DFT results

Calculations on a (10-10) slab of VIrGa (about 12 Å thick (on the ordered crystal's own axes), with Al for the outermost Ga) with PBEsol+DMFT yield a calculated VBM–CBM gap of 0.00 eV.

As measured, bulk AlCu (C2/m) has a band gap of 0 eV (metallic, no gap). Calculations on monoclinic AlCu (010) in P21/m, No. 11 (6.0 Å film) with MS-PBEl yield a calculated VBM–CBM gap of 0.00 eV.

With r2SCAN, we obtain for tetragonal TaRu3Al2 (110) in P4/mmm, No. 123 (8.7 Å film) a calculated VBM–CBM gap of 0.00 eV.

Calculations on monoclinic Pd2InSb in P21/c, No. 14 with OFR2 yield a calculated VBM–CBM gap of 0.00 eV.

With r2SCAN, we obtain for monoclinic ZrTi4Ir (100) in C2/m, No. 12 (16.1 Å film) a calculated VBM–CBM gap of 0.00 eV.

Calculations on Ca2Pb4Te3Se3 in Pmmm with LAK yield a calculated VBM–CBM gap of 1.41 eV.

Calculations on the (10-11) face of rhombohedral CaHfO3 (calcium hafnium oxide) in R-3, No. 148 (9.1 Å film) with r2SCAN yield a calculated VBM–CBM gap of 4.15 eV.

When NbNi2Sn (Fm-3m) is measured, the band gap is 0 eV (Heusler, a metal, no gap). Calculations on L21 NbNi2Sn with HSE06 yield a calculated VBM–CBM gap of 0.00 eV.

Calculations on a (110) slab of Y3Pt2Ni (about 12 Å thick ({110} on the underlying cubic axes), with Ir for the outermost Pt) with HSE06 yield a calculated VBM–CBM gap of 0.00 eV.

With HSEsol, we obtain for a (11-20) slab of Y2CF2 (about 7 Å thick (on the ordered crystal's own axes)) a calculated VBM–CBM gap of 1.86 eV.

Calculations on a (001) slab of Ca4LaSe5 (about 15 Å thick ({100} on the underlying cubic axes)) with HSEsol+SOC yield a calculated VBM–CBM gap of 0.00 eV.

With HISS, we obtain for monoclinic Ba3Sr2CaPd3Ag3 in C2, No. 5 a calculated VBM–CBM gap of 0.00 eV.